DFT results

We ran r2SCAN+rVV10 and r2SCAN on As1 Ca1 La1 S1 (space group R3m, No. 160) and found that its average longitudinal optical (LO) phonon energy is 32 meV.
We ran r2SCAN+rVV10 and r2SCAN on Ag1 In2 P1 Se2 (space group I-4m2, No. 119) and found that its average longitudinal optical (LO) phonon energy is 28 meV.
We ran r²SCAN on anatase TiO2 and found that its average longitudinal optical (LO) phonon energy is 97 meV.
We ran r2SCAN+rVV10 and r2SCAN on Ga2 Te3 (space group Cc, No. 9) and found that its average longitudinal optical (LO) phonon energy is 19 meV.
When ZnBeGe2N4 (space group I-4) is calculated with r²SCAN, the average longitudinal optical (LO) phonon energy is 96 meV.
When pyrochlore Pr2Sn2O7 is calculated with r²SCAN, the average longitudinal optical (LO) phonon energy is 61 meV.
When Cu6 Nb1 Se8 V1 (space group P-42m, No. 111) is calculated with r²SCAN, the average longitudinal optical (LO) phonon energy is 28 meV.
We ran r²SCAN on F4 K1 O1 V1 (space group P21/c, No. 14) and found that its average longitudinal optical (LO) phonon energy is 33 meV.
When wolframite-type InVO4 is calculated with r²SCAN, the average longitudinal optical (LO) phonon energy is 64 meV.
When Ba3Ir2H12 (space group P-3m1) is calculated with r²SCAN, the average longitudinal optical (LO) phonon energy is 24 meV.
We ran r²SCAN on Ba2 H4 Pd1 (space group Pnma, No. 62) and found that its average longitudinal optical (LO) phonon energy is 41 meV.
When O3 Sb1 Sm3 (space group C2/m, No. 12) is calculated with r²SCAN, the average longitudinal optical (LO) phonon energy is 41 meV.